rhombohedral GaScS<sub>2</sub> (space group No. 166) by r²SCAN with independent particles and HSE06's gap, where absorption reaches 1 per μm (remark: by direct transitions alone, 1.53 eV above the indirect gap) => E(α = 1 μm⁻¹) 2.39 eV
orthorhombic BeKB<sub>3</sub>C<sub>2</sub> (space group No. 19) by r²SCAN+rVV10 with independent particles and HSE06's gap, where absorption reaches 1 per μm (remark: 0.87 eV above the gap) => E(α = 1 μm⁻¹) 2.48 eV
CsSnP (space group P3m1), gap: HSE06, wavelength: 589, thickness: 500 by r²SCAN with independent particles and HSE06's gap, where absorption reaches 1 per μm => E(α = 1 μm⁻¹) 1.14 eV
Cs3TaSe4 (space group Pnma) by r²SCAN+rVV10 with independent particles and HSE06's gap, where absorption reaches 1 per μm => E(α = 1 μm⁻¹) 3.42 eV
orthorhombic HfCuNaSe<sub>3</sub> (space group No. 63) by r²SCAN+rVV10 with independent particles and HSE06's gap, where absorption reaches 1 per μm (remark: by direct transitions alone, 0.07 eV above the indirect gap) => E(α = 1 μm⁻¹) 1.11 eV
BaS2 (space group C2/c) by r²SCAN+rVV10 with independent particles and HSE06's gap, where absorption reaches 1 per μm (remark: by direct transitions alone, 0.22 eV above the indirect gap) => E(α = 1 μm⁻¹) 2.93 eV
orthorhombic HgRaTeS (space group No. 36) by r²SCAN with independent particles and vdW-DF-cx's gap, where absorption reaches 1 per μm => E(α = 1 μm⁻¹) 0.84 eV
orthorhombic BaKGeP<sub>2</sub> (space group No. 69) by r²SCAN+rVV10 with independent particles and HSE06's gap, where absorption reaches 1 per μm (remark: by direct transitions alone, 0.15 eV above the indirect gap) => E(α = 1 μm⁻¹) 1.16 eV
cubic Na<sub>3</sub>HTe (space group No. 221) by r²SCAN with independent particles and r²SCAN's gap, where absorption reaches 1 per μm (remark: by direct transitions alone, 0.18 eV above the indirect gap) => E(α = 1 μm⁻¹) 3.57 eV
rhombohedral LiGeBr<sub>3</sub> (space group No. 148), gap: G0W0, wavelength: 589, thickness: 500 by r²SCAN+rVV10 with independent particles and G0W0's gap, where absorption reaches 1 per μm => E(α = 1 μm⁻¹) 4.65 eV
orthorhombic CuTiLi<sub>4</sub>P<sub>3</sub> (space group No. 44) by r²SCAN+rVV10 with independent particles and HSE06's gap, where absorption reaches 1 per μm (remark: by direct transitions alone, 0.43 eV above the indirect gap) => E(α = 1 μm⁻¹) 1.98 eV
triclinic CuP<sub>4</sub>S<sub>3</sub>Br (space group No. 2) by r²SCAN+rVV10 with independent particles and HSE06's gap, where absorption reaches 1 per μm (remark: by direct transitions alone, 0.19 eV above the indirect gap) => E(α = 1 μm⁻¹) 3.12 eV
orthorhombic BC<sub>2</sub>N (space group No. 38) by r²SCAN+rVV10 with independent particles and HSE06's gap, where absorption reaches 1 per μm (remark: by direct transitions alone, 0.27 eV above the indirect gap) => E(α = 1 μm⁻¹) 1.82 eV
monoclinic MoVKO<sub>6</sub> (space group No. 9), gap: HSE06, wavelength: 589, thickness: 500 by r²SCAN with independent particles and HSE06's gap, where absorption reaches 1 per μm (remark: by direct transitions alone, 0.05 eV above the indirect gap) => E(α = 1 μm⁻¹) 3.84 eV
orthorhombic Nb<sub>3</sub>Ti<sub>6</sub>LiO<sub>20</sub> (space group No. 35) by r²SCAN with independent particles and HSE06's gap, where absorption reaches 1 per μm (remark: by direct transitions alone, 0.56 eV above the indirect gap) => E(α = 1 μm⁻¹) 3.98 eV
rhombohedral potassium iododichloride (space group No. 166) by an independent-particle absorption spectrum (r²SCAN, shifted to HSE06's gap) (remark: by direct transitions alone, 0.33 eV above the indirect gap) => E(α = 1 μm⁻¹) 3.53 eV
K4Se4Ti (space group #62) by r²SCAN+rVV10 with independent particles and HSE06's gap, where absorption reaches 1 per μm (remark: by direct transitions alone, 0.10 eV above the indirect gap) => E(α = 1 μm⁻¹) 3.27 eV
CsZnAs (space group P63/mmc) by r²SCAN+rVV10 with independent particles and HSE06's gap, where absorption reaches 1 per μm => E(α = 1 μm⁻¹) 1.17 eV
beta-SnS (space group Cmcm) by r²SCAN with independent particles and vdW-DF3-opt2's gap, where absorption reaches 1 per μm (remark: by direct transitions alone, 0.47 eV above the indirect gap) => E(α = 1 μm⁻¹) 0.77 eV
orthorhombic KSiBO<sub>4</sub> (space group No. 33), gap: HSE06, wavelength: 589, thickness: 500 by r²SCAN with independent particles and HSE06's gap, where absorption reaches 1 per μm (remark: 1.25 eV above the gap) => E(α = 1 μm⁻¹) 8.22 eV
T2-Al<sub>2</sub>MgC<sub>2</sub> by r²SCAN with independent particles and HSE06's gap, where absorption reaches 1 per μm (remark: by direct transitions alone, 1.34 eV above the indirect gap) => E(α = 1 μm⁻¹) 3.84 eV
orthorhombic BaKSiP<sub>2</sub> (space group No. 69), gap: HSE06, wavelength: 589, thickness: 50 by r²SCAN with independent particles and HSE06's gap, where absorption reaches 1 per μm (remark: by direct transitions alone, 0.06 eV above the indirect gap) => E(α = 1 μm⁻¹) 1.16 eV
orthorhombic WNbTlO<sub>6</sub> (space group No. 46), gap: HSE06, wavelength: 589, thickness: 500 by r²SCAN with independent particles and HSE06's gap, where absorption reaches 1 per μm => E(α = 1 μm⁻¹) 4.41 eV
trigonal Hg<sub>6</sub>PF<sub>9</sub>Te<sub>4</sub> (space group No. 156) by r²SCAN with independent particles and HSE06's gap, where absorption reaches 1 per μm (remark: by direct transitions alone, 0.15 eV above the indirect gap) => E(α = 1 μm⁻¹) 3.07 eV